First-principles data

Task: estimate the HSE06 with r²SCAN's spin-orbit shift result for the 2D heterostructure Mo$_x$W$_{1-x}$Se$_2$ (x = 0.25)/Bi$_2$Te$_3$.
Answer: calculated energy gap of Mo$_{0.25}$W$_{0.75}$Se$_2$ 1.74 eV

Task: estimate the DFT (r2SCAN) result for zinc-blende GeSi.
Answer: W$_{adh}$ with Mg(0001) (DFT, r²SCAN) 1.29 J/m2, interfacial energy with Mg(0001) (r2SCAN) 0.70 J/m2 and r2SCAN wetting ratio with Mg(0001) 1.054

Task: estimate the r²SCAN+rVV10 with HSE06 band edges result for TiTc(100)/SrCO$_3$(001) (remark: this method failed a lab check: a barrier's change between two metals on one substrate).
Answer: n-type barrier height 1.29 eV and p-type barrier height 5.11 eV

Task: estimate the r²SCAN+rVV10 result for cubic PbTiO$_3$(100) covered by WC(10$\bar{1}$0), coincidence cell 2.
Answer: shortest nearest-neighbour distance across the interface 1.38 Å and interfacial dipole 0.652 eV